Calculations on TaPb$_{2}$ScO$_{6}$ [P4/mcc] with HSE06 yield a total energy with respect to the I4/m-ordered phase of 25.97 meV per atom. Calculations on NbScSr$_{2}$O$_{6}$ [P4/mbm] with HSE06 yield a total energy with respect to the I4/m-ordered phase of 62.97 meV per atom. Calculations on PtTiSr$_{2}$O$_{6}$ [P4/mcc] with optB88-vdW (remark: doubtful: it includes the strain energy of another functional's geometry) yield a total energy with respect to the I4/m-ordered phase of 34.05 meV per atom. Calculations on Sr2RuMnO6 [P4/mbm] with PBEsol (remark: doubtful) yield a total energy with respect to the I4/m-ordered phase of -22.29 meV per atom. With BLYP+D3, we obtain for LaNaK$_{2}$F$_{6}$ [P4/mcc] a total energy with respect to the I4/m-ordered phase of 62.94 meV per atom.